Computed values

| crystal | symmetry | functional | volume [Å³/atom] |
|---|---|---|---|
| rhombohedral Tl₂BiW₃O₁₂ | R3̄m | r2SCAN | 16 |
| hexagonal Pd₆Zn₂Si | P6̄2m | r2SCAN | 14 |
| tetragonal La₂SbTe₃ | P4/nmm | r2SCAN+rVV10 | 31 |
| KFeP | P4/nmm | r2SCAN+rVV10 | 26 |